## Mg6Ga5N [R-3c], neutral Ga-on-Mg antisite, 24-atom cell, from the pure elements
r2SCAN+SOC results
remark: doubtful: it includes the strain energy of another functional's geometry
energy of formation: 1.1 eV

## MgCd2Te3 [Cm, monoclinic], neutral vacant Cd site (Va(Cd)) (site 1 of 4), 36-atom supercell, elemental reference states
PET-OMat-S (machine-learned potential) results
energy of formation: 2.2 eV

## MgZn3Se3Te [P3m1, trigonal], neutral Mg self-interstitial (Mg(i)), 32-atom supercell, elemental reference states
optB88-vdW results
remark: doubtful: it includes the strain energy of another functional's geometry
energy of formation: 1.0 eV

## NbRu3Ge2 [P4/mmm, tetragonal], neutral vacant Ru site (Va(Ru)) (13-fold site), 24-atom supercell, elemental reference states
PET-OMAD-S (machine-learned potential) results
energy of formation: 1.7 eV

## Hg3Zn4S7 [I-4m2, tetragonal], neutral antisite Hg on the Zn sublattice (Hg(Zn)) (site 2 of 2), 28-atom supercell, elemental reference states
GGA-PBEsol results
energy of formation: 1.3 eV

## Nb2WMoSe8 [P1], neutral Se vacancy (site 5 of 8), 24-atom cell, from the pure elements
rVV10 results
energy of formation: 2.5 eV

## WTi2VO8 [Cmmm, orthorhombic], neutral antisite W on the Ti sublattice (W(Ti)), 24-atom supercell, elemental reference states
HSE results
remark: not the ground state; doubtful: it includes the strain energy of another functional's geometry
energy of formation: 4.4 eV

## RbMg4Sb3 [R-3m], neutral Rb interstitial, 32-atom cell, from the pure elements
r²SCAN results
energy of formation: 1.9 eV

## TiV5Sb2 [P-4m2], neutral V-on-Ti antisite, 32-atom cell, from the pure elements
r²SCAN results
energy of formation: 0.1 eV

## Ir3Al4 [R-3m, rhombohedral], neutral vacant Al site (Va(Al)) (13-fold site), supercell of 28 atoms, under aluminum-rich conditions
PET-OMat-S (machine-learned potential) results
energy of formation: 3.3 eV

## MgAs2O6 [P-31m, trigonal], neutral As self-interstitial (As(i)), 27-atom supercell, elemental reference states
GGA-PBEsol results
energy of formation: 5.4 eV

## V2MoRu [P4/mmm, tetragonal], neutral vacant vanadium site (Va(V)), 32-atom supercell, elemental reference states
HSE results
remark: doubtful: it includes the strain energy of another functional's geometry
energy of formation: 3.9 eV

## Pd3Te8 [R-3, rhombohedral], neutral antisite Te on the Pd sublattice (Te(Pd)), supercell of 33 atoms, under palladium-rich conditions
r²SCAN results
energy of formation: 2.4 eV

## Ti4GaGe7 [C2, monoclinic], neutral vacant Ti site (Va(Ti)) (next to 10 Ge), 48-atom supercell, elemental reference states
HSE results
remark: doubtful: it includes the strain energy of another functional's geometry
energy of formation: 3.0 eV

## W3MoMn8 [P3m1, trigonal], neutral antisite W on the Mn sublattice (W(Mn)) (site 4 of 4), 36-atom supercell, elemental reference states
GGA-PBEsol results
energy of formation: 1.2 eV

## CsNaPb2Br6 [R3, rhombohedral], neutral Na self-interstitial (Na(i)), 30-atom supercell, elemental reference states
r²SCAN results
energy of formation: -0.4 eV

## BaAgSi [Immm], neutral Si-on-Ag antisite, 24-atom cell, from the pure elements
TM results
remark: doubtful: it includes the strain energy of another functional's geometry
energy of formation: -0.7 eV

## Hf8CN7 [P2/m, monoclinic], neutral N self-interstitial (N(i)), 32-atom supercell, elemental reference states
r2SCAN+SOC results
remark: doubtful: it includes the strain energy of another functional's geometry
energy of formation: 2.4 eV

## double perovskite Cs2NaFeCl6 [Fm-3m], neutral Cs interstitial, 30-atom cell, from the pure elements
PET-OMat-S (machine-learned potential) results
energy of formation: -0.7 eV

## GaB3N2P2 [Cm, monoclinic], neutral antisite B on the Ga sublattice (B(Ga)) (3-fold site), 32-atom supercell, elemental reference states
r2SCAN+SOC results
remark: doubtful: it includes the strain energy of another functional's geometry
energy of formation: 0.0 eV

## Ta8W [I4/mmm, tetragonal], neutral antisite W on the Ta sublattice (W(Ta)) (14-fold site), supercell of 27 atoms, under tungsten-rich conditions
GGA-PBEsol results
energy of formation: -0.1 eV

## LaYCu2O2Te2 [P4mm], neutral La vacancy, 32-atom cell, from the pure elements
GGA-PBEsol results
remark: doubtful
energy of formation: 6.5 eV

## BaInO3 [Pm-3m], neutral Ba-on-In antisite, 35-atom cell, from the pure elements
r2SCAN+SOC results
remark: doubtful: it includes the strain energy of another functional's geometry
energy of formation: 1.4 eV

## La2Pd3ZnGe4 [P-4m2, tetragonal], neutral vacant Pd site (Va(Pd)) (4-fold site), 30-atom supercell, elemental reference states
GGA-PBEsol results
energy of formation: 2.0 eV